- MgO (Fm-3m), Nb substituting for Mg, charge +1, spin 1, about D4h symmetry, nucleus: O with 6 Mg at 2.07 to 2.11 Å, 4.71 Å from the atom with the most spin, mean of 8 alike: PBEsol on HSE06 geometries ¹⁷O hyperfine coupling (Axx + Ayy + Azz)/3 -0.49 MHz, electron–nuclear dipolar coupling constant T for ¹⁷O (A∥ = A_iso + 2T) -0.15 MHz, electric quadrupole interaction constant eQV_zz/h of O-17 0.12 MHz, Voronoi spin population of the atom 0.001 electrons
- elementary reaction AlH3Cl(ads) + ZrCl3(ads) → ZrHCl3(ads) + AlH2Cl(ads) on the Al-terminated (110) surface of ZrAl3 (D0_23): optB88-vdW//rev-vdW-DF2 (remark: the same calculation in rev-vdW-DF2 missed its lab check) Ea relative to separately adsorbed reactants 0.12 eV
- α-cristobalite SiO2(101) with 4.9 single silanols per nm², band of the O-H stretch of weakly hydrogen-bonded OH bonded to Si (the lower in wavenumber of 2 such; 3 modes per cell) at the reacting site before the step O-SiMe3* + WF6 → O-WF5* + SiMe3F (earlier: SiMe3(NMe2) binds at O-H and loses NMe2 as HNMe2), 1.6 nm² cell: GGA-PBEsol (remark: not checked against measurements; rough, from few k-points) per-cell infrared absorption intensity summed over x and y in the surface plane 1600 km/mol
- bare AlN(10-10) surface, F atom (in F4Mo; bonded to Mo) of reacted MoF6 (split into F4Mo (on Al and N) and 2 × F (on Al)), adsorbed at an areal density of 1.08/nm²: PBEsol ΔSCF on r2SCAN+rVV10 geometries (remark: not checked against measurements; other products may be lower; less sure, as electrons probably drifted into a level that the hole pulls down) F 1s binding energy minus that of F bonded to Mo in gaseous MoF6 -3.39 eV
- β-Si3N4 (P63/m), O substituting for N next to Hf substituting for Si, charge 0, spin 1/2, on the N site with 3 Si at a mean 1.73 Å, about Cs symmetry, nucleus: Si with 4 N at 1.66 to 1.76 Å, 3.05 Å from the atom with the most spin, mean of 2 alike: HSE (remark: this charge is never the stable one; the isotropic part lacks core polarization) ²⁹Si A-tensor principal component of least magnitude -52.8 MHz, ²⁹Si A-tensor principal component of second-largest magnitude -53.2 MHz, silicon-29 hyperfine interaction along the principal axis of strongest coupling -61.6 MHz
- amorphous Ga-Zn oxide (Ga:Zn = 5:1), O atom (neighbours Ga at 1.82 Å (which has 4 O), Ga at 1.84 Å (4 O), Zn at 1.99 Å (4 O)), defect-free, quenched sample 5, 1 eV broadening, energy scale calibrated to ZnO's measured peak: r2SCAN with half a core hole (remark: such values missed their lab check; a learned potential made the glass) X-ray absorption peak energy Ep (O K edge, 5th of 5 peaks) 547.1 eV
- MoBr4 on C2H5-precovered Mo(110) (3.6 C2H5/nm²), surface cell area 1.12 nm²: r2SCAN+rVV10//rev-vdW-DF2 (remark: the same calculation in rev-vdW-DF2 missed its lab check on clean surfaces; an adsorbed state may be short-lived; it may split as it lands) change in adsorption energy relative to the clean surface (positive = weaker binding) 1.50 eV
- RuSi (Pm-3m), shear plane (110), shear direction [1-10], remaining stresses zero: r²SCAN deformation energy (1.4% strain in shear) 1.5 meV/atom, deformation energy (3.5% strain in shear) 9.3 meV/atom, deformation energy (7% strain in shear) 37.3 meV/atom, deformation energy (10.5% strain in shear) 81.7 meV/atom
- H interstitial in amorphous In-Sn-Zn-O (In:Sn:Zn = 4:1:1), independent structural model 2 with 150 atoms: HSE06 (relaxed in HSE06) + transition-state theory with r2SCAN prefactors (remark: a learned potential made the glass; the activation energy is too high, to judge by measurements on In-Ga-Zn oxides) defect diffusivity at 100 °C in charge state +1, as log10(D in cm²/s) -16.7, defect diffusivity at 200 °C in charge state +1, as log10(D in cm²/s) -13.4, defect diffusivity at 300 °C in charge state +1, as log10(D in cm²/s) -11.3, defect diffusivity at 400 °C in charge state +1, as log10(D in cm²/s) -9.9
- interstitial La in amorphous SnO2, in the +3 charge state, mean over the most stable site of each cell: r²SCAN (remark: this method missed its lab check; a learned potential made the glass) NN distance around La 2.25 Å
- reaction Ru(EtCp)(dmpd)* → Ru(EtCp)* + dmpd* on Ru(0001) precovered with 3.8 NH per nm², 1.59 nm² cell, dmpd: 2,4-dimethylpentadienyl: harmonic transition-state theory on RPBE//rev-vdW-DF2 (remark: the barrier may be too high, as the path starts above the reactants' lowest state; the path may rise further; only an estimate, as no saddle converged; may be too fast, as any rise to the separated fragments isn't counted; the reactant is unbound in this method, so this means little) log10(kf/s⁻¹) at 200 °C -11.3, log10(kf/s⁻¹) at 300 °C -7.1, log10(kf/s⁻¹) at 400 °C -4.2
- a free-standing (001) film of 6 cation layers cut from tetragonal (P42/nmc) HfO2, indexed on a 3.6 × 3.6 × 5.2 Å cell, with 1 × (O replaced by 2 Cl) on each face per 25 Å² cell: one-shot HSE06 on r2SCAN+rVV10 orbitals and geometries (remark: not checked against measurements; it may have no barrier to the lower form; only metastable) surface energy σ (mean of both faces, relative to the crystal and free HCl and H2O at 0 K) 1.37 J/m^2, excess energy over the bulk monoclinic (P21/c) polymorph and free HCl and H2O molecules at 0 K 517.2 meV per cation